PBEsol gives YLu3Sb2S2 [Cm, No. 8] a ΔEf of -1.49 eV/atom.